Computed values

band alignment (HSE06, as a correction to r²SCAN+rVV10) run on (3-2-12) rhombohedral AlB6Ba6BiO18 surface (space group R-3), against: Si (remark: about 0.6 eV more on a face of like energy) finished: barrier for electrons from silicon by HSE06 = 3.72 eV
r2SCAN meta-GGA run on tetragonal ordered Ga0.5Al0.5 (space group P4/nmm) finished: density = 4.81 g/cm³, energy above competing phases = 86 meV/atom, cohesive energy = 3.13 eV/atom, states at Fermi level = 0.36 per eV per atom
r2SCAN meta-GGA run on monoclinic Ba2F7Y (space group C2/c) finished: formation energy = -4.30 eV/atom
r2SCAN meta-GGA run on W4Si8O27 (space group P4) finished: formation energy = -2.62 eV/atom
r2SCAN meta-GGA run on (100) cubic BiRhSe surface (space group P213) (remark: on (100), next to Bi and Rh) finished: barrier to splitting gaseous H2 in r2SCAN = 0.77 eV, barrier to splitting adsorbed H2 in r2SCAN = 1.23 eV, transition-state energy for splitting H2 in r2SCAN = 0.77 eV, energy of H2's fragments side by side in r2SCAN = -0.09 eV
DFT (PBEsol) run on trigonal Al2Ca2CuSi3 (space group P3m1) finished: net magnetic moment = 0.00 μB/atom
r²SCAN+DMFT at 600 K with a fixed double counting, paramagnetic run on γ′-Co3Ta, double counting: fixed, kelvin: 600 finished: paramagnet's gap by DMFT = 0.0 eV, mass enhancement by DMFT = 1.40
r2SCAN meta-GGA run on trigonal PbPt8 (space group P-3m1), ISPIN = 1 finished: density = 20.25 g/cm³, cohesive energy = 5.38 eV/atom, states at Fermi level = 1.299 per eV per atom
r²SCAN+rVV10 run on SnSe2 (space group Fd-3m) finished: shear modulus = 25 GPa, Young's modulus = 62 GPa
r2SCAN meta-GGA run on KSc4As2Te3 (space group P63/mmc) finished: density = 4.85 g/cm³, energy above competing phases = 42 meV/atom, cohesive energy = 4.45 eV/atom, states at Fermi level = 0.34 per eV per atom
r2SCAN meta-GGA run on (110) Heusler Pd2ScSn surface finished: work function = 4.01 eV
r2SCAN meta-GGA run on HfNi4As2 (space group P42/mnm) finished: calculated band gap = 0.00 eV
the study of adsorption in HSE06+D4 (starting from r²SCAN's structures) run on (0001) trigonal AsHf6Sc3Te23Ti3 surface (space group P3) finished: adsorption energy of COOH by HSE06+D4 = -1.01 eV
the RPA on parting layers (on PBEsol's orbitals, with r²SCAN+rVV10's spacing and relaxation) run on hexagonal AlH3O6W (space group P63) finished: exfoliation energy by the RPA = 49.0 meV/Å²
r2SCAN meta-GGA run on FeCu2Al2 (space group I4/mmm), no spin finished: density = 6.59 g/cm³, cohesive energy = 4.14 eV/atom, states at Fermi level = 0.277 per eV per atom
r2SCAN meta-GGA run on MgHgGeSiAsP3 (space group P1) finished: net magnetic moment = 0.00 μB/atom